Computed values

At the LAK on r²SCAN geometries level, a Zn atom (bonded to 5 O; 2.97 Å from the defect) at an O vacancy holding one H (charge -1; as H on metal; the missing O was bonded to 2 Ga and 1 Zn; nearest metals Ga at 1.7 Å, Zn at 2.0 Å, Ga at 2.5 Å, Zn at 3.0 Å and Ga at 3.1 Å) in a-GaZnO (Ga:Zn = 2:1) (remark: such values missed their lab check; a learned potential made the glass; metals trap two of the electrons) shows a quadrupole coupling C_Q of ⁶⁷Zn of -15.7 MHz.
According to LAK on r²SCAN geometries, a Zn atom (bonded to 4 O; 2.57 Å from the defect) at an O vacancy holding two H (charge +2; as one H on metal and a hydroxyl; the missing O was bonded to 2 Ga and 1 Zn; nearest metals Ga at 1.7 Å, Zn at 2.0 Å, Ga at 2.9 Å, Zn at 3.0 Å and Ga at 3.3 Å) in a-GaZnO (Ga:Zn = 1:5) (remark: such values missed their lab check; a learned potential made the glass) has a quadrupole coupling C_Q of ⁶⁷Zn of 27.7 MHz.
At the LAK on r²SCAN geometries level, a Zn atom (bonded to 4 O; 2.35 Å from the defect) at an O vacancy with one H 3.1 Å away (charge -1; as H on metal; the missing O was bonded to 1 In, 1 Ga and 2 Zn; the metals nearest to the vacant site are In at 1.7 Å, In at 2.1 Å, Zn at 2.2 Å, Ga at 2.7 Å and Zn at 3.2 Å) in amorphous In-Ga-Zn-O (In:Ga:Zn = 1:1:2) (remark: such values missed their lab check; a learned potential made the glass; metals trap two of the electrons, and in HSE06 such forms are almost never as stable as charge +1; includes a lasting rearrangement of the glass) shows a quadrupole coupling C_Q of ⁶⁷Zn of 30.3 MHz.
According to LAK on r²SCAN geometries, a Zn atom (bonded to 4 O; 3.50 Å from the defect) at interstitial H (charge +1; as a hydroxyl; nearest metals Zn at 2.4 Å, Zn at 2.4 Å, Zn at 2.4 Å, Zn at 2.7 Å and Ga at 2.7 Å) in amorphous Ga-Zn oxide (Ga:Zn = 1:1) (remark: such values missed their lab check; a learned potential made the glass; the sign means little, as η is near 1) has a quadrupole coupling C_Q of ⁶⁷Zn of -15.0 MHz.